DFT results

| Formula | Symmetry | System | Theory | Result |
|---|---|---|---|---|
| Be8Ge8BiP15 | #1 | start: r²SCAN, carriers: holes | G0W0 from r2SCAN | G0W0 hole effective mass along the lightest direction 0.18 m0; maximum directional hole effective mass (G₀W₀) 5.11 m0; assured valence-band density of states effective mass in the G0W0 approximation 0.58 m0; G0W0 Fermi surface complexity factor for holes 1.7; assured hole complexity factor (G0W0) 1.7 |
| Ti3Pd2AuBN2 | #156 | - | r2SCAN meta-GGA | net spin moment 0.00 μ_B/atom |
| Tl2Ba5Mn5(SO4)12 | #3 | gap: own, wavelength: 589, thickness: 500 | r2SCAN+U with independent particles and r2SCAN+U's gap | difference in optical absorption threshold between polarizations 0.28 eV; linear absorption coefficient at a wavelength of 589 nm 0.07 per μm; maximum theoretical power conversion efficiency (PCE) of a solar absorber layer 500 nm thick 2.6 %; electronic contribution to the relative permittivity at the independent-particle level 2.92 |
| Fe9Co4Zn12 | I4/mmm | - | r2SCAN meta-GGA | D_calc 8.02 g/cm³; decomposition energy (negative if stable) 100 meV atom⁻¹; E_coh per atom 3.13 eV atom⁻¹; density of states at the Fermi level 0.55 per eV per atom |
| kesterite-type copper magnesium tin selenide | - | H interstitial | r2SCAN, against HSE06's band edges | H⁺ interstitial formation energy at the valence band edge 0.99 eV |
| TaWSe4 | #10 | - | r2SCAN+D4 | cell volume per atom 21.6 A^3/atom |
| ZnGaSnSb3 | #44 | Sn-site Al | the study of a defect (r2SCAN+rVV10, against HSE06's band edges) | formation energy of the defect with the Fermi level at mid-gap, under growth conditions that favour it -0.20 eV |
| Cs4BeGa3Ti3O12(AsO4) | #1 | neutral missing O atom, at the O-rich extreme | HSE06 hybrid DFT | E_f 1.34 eV |
| Bi3GaO6 | #36 | - | r2SCAN meta-GGA | net spin moment 0.00 μ_B/atom |
| ThCd3P2Se2 | #160 | - | r2SCAN+rVV10 | E_f -0.80 eV atom⁻¹ |
| barium orthogermanate | #62 | - | r2SCAN meta-GGA | calculated band gap E_g 4.99 eV |
| magnesium chloride(110) | #136 | - | r2SCAN meta-GGA | surface energy γ 0.23 J m⁻² |
| NaLa3CdO6 | #167 | - | HSE06 hybrid DFT | calculated band gap E_g 4.91 eV |
| Rh3Al(111) | #139 | - | r2SCAN meta-GGA | surface energy γ 2.21 J m⁻² |
| Ca2PbSnTe4 | P4/mmm | - | HSE06 hybrid DFT | calculated smallest direct gap 0.58 eV; calculated energy gap including spin-orbit interaction 0.00 eV |
| Mo8TcS15 | #156 | - | r2SCAN+rVV10 | cell volume per atom 17.7 A^3/atom |
| Ta2Te3(20-1) | #12 | - | optB86b-vdW | vacuum work function 4.79 eV |
| GaC2H6TeBr | P1 | - | r2SCAN+rVV10 | calculated band gap E_g 2.21 eV |
| Th2Pa2O9(01-12) | #164 | - | r2SCAN meta-GGA | surface energy γ 1.03 J m⁻² |
| Bi2HgZr4N3 | #164 | - | r2SCAN meta-GGA | calculated band gap E_g 0.00 eV |
| V2Mo3O12 | #15 | element: V | PBEsol+U+V (U and V by linear response) | PBEsol+U+V max. site moment 1.50 μ_B |
| RaCd30S31 | #148 | - | r2SCAN meta-GGA | E_f -0.76 eV atom⁻¹ |
| Ge3B7As3N7 | P3 | - | r2SCAN meta-GGA | E_f -0.97 eV atom⁻¹ |
| HfFeAl | #189 | - | r2SCAN meta-GGA | cell volume per atom 15.9 A^3/atom |